Calculated properties

crystal	symmetry	observed	functional	shear modulus [GPa]	Young's modulus [GPa]
Th3Al4 intermetallic	Immm, no. 71	-	r2SCAN	47	119
Nb8GaC4 (niobium gallium carbide)	C2/m, no. 12	-	r2SCAN	83	219
LaAsP	P2_1/c, no. 14	-	r²SCAN+rVV10	43	108
copper magnesium tin sulfide (Cu2MgSnS4)	P-42m, no. 111	-	r2SCAN	27	73
Zn4B6O12Se	I-43m	-	r2SCAN	89	231
Dy5P4S	I4/m, no. 87	-	r2SCAN	68	165
rutile magnesium fluoride	-	shear modulus 54.5 GPa (polycrystal), Young's modulus 114 GPa (polycrystal)	r2SCAN	55	141
Li2In2SiS6	Cc, no. 9	-	r²SCAN+rVV10	20	49
K2AgIrCl6 (potassium silver iridium chloride)	P-3m1, no. 164	-	r²SCAN+rVV10	5	13
ScHf4N4 (scandium hafnium nitride)	I4/m, no. 87	-	r2SCAN	139	346
ZrSnGe (zirconium tin germanide)	Cmcm, no. 63	-	r2SCAN	55	138
ScNi2Al	Fm-3m	-	PBEsol	66	171
Zn3Ni3Sb4O16	P2_1/c, no. 14	-	r²SCAN+U	68	171
Sr2Au2Sn	Immm	-	r2SCAN	23	59
Ba2CdSe3 (barium cadmium selenide)	Pnma, no. 62	-	r²SCAN+rVV10	22	57
Sc6GeS3	C2/m, no. 12	-	r2SCAN	47	118
Sc2Cd3In3 intermetallic	Pmmm, no. 47	-	r2SCAN	39	98
VB3 (vanadium boride)	C2/m, no. 12	-	r2SCAN	252	580
Hg6Si2O7	C2/m	-	r2SCAN	24	65
Bi6WO12 (bismuth tungsten oxide)	R-3, no. 148	-	r2SCAN	28	74
KAgHfTe3 (potassium silver hafnium telluride)	P2_1/m, no. 11	-	r2SCAN	13	34
NaGeSbTe3	P3m1, no. 156	-	r2SCAN	21	53
NiAs-type palladium monotelluride	-	-	PBEsol	23	65
LiPt intermetallic	P-6m2, no. 187	-	r2SCAN	56	146